Task: estimate the DFT (PBEsol) result for Fr3Bi (space group P6_3/mmc).
Answer: electronic DOS in a window of about ±0.2 eV centered on the Fermi energy 0.569 states/eV per atom

Q: What does PET-OMAD-S (machine-learned potential) give for Mg2ZnAs2 (space group Ibam) (-3% uniaxial strain along [001])?
A: The cell volume per atom is 19 A^3/atom.

Q: What does DFT (PBEsol) give for Pd6AuLi (space group P4/mmm)?
A: The C33 is 203.9 GPa, the C44 is 77.07 GPa, the Poisson's ratio (Voigt–Reuss–Hill average) is 0.357, the polycrystalline P-wave velocity is 4.453 km/s, the isotropic aggregate VS is 2.097 km/s and the Debye temperature from elastic constants is 288.0 K.

Q: What does PET-OMat-S (machine-learned potential) give for Zr2IrNi (space group Amm2) (remark: without LO-TO splitting)?
A: The highest-frequency Γ mode without LO–TO splitting is 188 cm-1.

Q: What does DFT (PBEsol) give for CsCl-type uranium arsenide?
A: The cell length a is 3.448 angstrom, the density ρ is 12.68 g/cm³, the avg. NN distance rNN is 2.986 angstrom and the min. NN distance for U is 2.986 angstrom.
As measured, UAs (face-centred cubic, Fm-3m) has a density of 10.77 g/cm³.

Task: estimate the r2SCAN meta-GGA result for Pb3Zn3Se4Te2 (space group P3m1).
Answer: E_form -0.5 eV per atom

Q: What does DFT-LDA give for Y3HfO (space group Pm-3m)?
A: The Poisson's ratio (Voigt–Reuss–Hill average) is 0.282.

Q: What does optPBE-vdW give for MgCdSe2 (space group R3m)?
A: The calculated E_gap is 1.1 eV.

Q: What does vdW-DF give for SrHgAs (space group P-6m2)?
A: The cell volume per atom is 29 A^3/atom.

Q: What does r2SCAN meta-GGA give for Ce2ZnNiN (space group P4/mmm) (remark: without LO-TO splitting)?
A: The highest-frequency Γ mode without LO–TO splitting is 591 cm-1.

Q: What does r2SCAN-L give for IrPd5 (space group C2/m)?
A: The calculated E_gap is 0.0 eV.

Q: What does HSE06 hybrid DFT give for Ba2CoCuN (space group P4/mmm)?
A: The electronic DOS in a window of about ±0.2 eV centered on the Fermi energy is 0.316 states/eV per atom.

Task: estimate the HLE17 result for copper aluminum sulfide (space group P4_2/m) (on the lattice of CuAlSe2) (remark: doubtful).
Answer: directionally averaged hole effective mass (harmonic mean) 1.753 m_0
In experiments on unstrained CuAlS2 (I-42d), the hole mass is 1.1 m_e (single crystal, heavy holes, topmost valence band V1, from exciton translation mass 1.0-1.3, exciton reflectivity analysis).

Task: estimate the r2SCAN meta-GGA result for Zn4AlGaO7 (space group P6_3/mmc) (-3% biaxial strain in the (0001) plane).
Answer: average electron effective mass 0.26 m_0

Q: What does TM give for Ta2RuCo3 (space group R-3m)?
A: The electronic DOS in a window of about ±0.2 eV centered on the Fermi energy is 1.482 states/eV per atom.

Task: estimate the PET-MAD-S 1.6 (machine-learned potential) result for Na2SnF6 (space group P-31m).
Answer: cell volume per atom 13 A^3/atom

Q: What does HSE06 hybrid DFT give for PdPt3GeSi3 (space group R3m) (remark: doubtful: it includes the strain energy of another functional's geometry)?
A: The E_form is -0.6 eV per atom.

Task: estimate the MACE-MPA-0 (machine-learned potential) result for Sr2Au2Bi (space group P4/mbm).
Answer: cell volume per atom 30 A^3/atom

Q: What does EAM (force field) give for PdNiAu6 (space group I4/mmm) (-2% biaxial strain in the (001) plane)?
A: The cell volume per atom is 16 A^3/atom.

Q: What does HSE06 hybrid DFT give for TaNb4 (space group I4/m)?
A: The calculated E_gap is 0.0 eV.

Task: estimate the r2SCAN+D3(BJ)-ATM result for In4SnTe4 (space group Pa-3).
Answer: average electron effective mass 0.12 m_0

Q: What does r2SCAN meta-GGA give for HfTaSi (space group P-62m)?
A: The E_form is -0.6 eV per atom.

Q: What does rVV10 give for C8H7ClO2Ru (space group P-1) (+2% biaxial strain in the (001) plane) (remark: doubtful: the cell isn't fully relaxed)?
A: The average electron effective mass is 2.89 m_0.

Task: estimate the LDA+U result for Cu2GaInO4 (space group P-3m1).
Answer: average electron effective mass 0.41 m_0